With r2SCAN, we obtain for Sr₃Mg₂Zn₉ [Immm, no. 71] a magnesium electric field gradient (Vzz) of 0.61 ×10²¹ V/m², a (Vxx − Vyy)/Vzz at the Mg site of 0.49, a Mg quadrupolar coupling magnitude of 2.92 MHz and a highest Mg NQR frequency of 0.839 MHz. Calculations on Sr₃CoTaO₇ [Fmm2, no. 42] with r2SCAN yield a Néel transition temperature of 298 K, a T_ord (mean field) of 619 K, a paramagnetic Curie–Weiss temperature of -509 K, an energy span of the magnon dispersion of 96 meV and a fastest spin-wave speed of 42 km s⁻¹. With r2SCAN+rVV10, we obtain for C₆H₁₃InO₃ [P1, no. 1] a calculated smallest valence-to-conduction band separation at the same k-point of 4.28 eV. Calculations on Zr4GeAs7 [Pm] with r2SCAN yield a stiffness coefficient c44 of 58.5 GPa, a stiffness coefficient c55 of 79.2 GPa, a stiffness coefficient c66 of 98.6 GPa, a stiffness coefficient c15 of 1.6 GPa, a stiffness coefficient c25 of 1.5 GPa and a stiffness coefficient c35 of -2.2 GPa.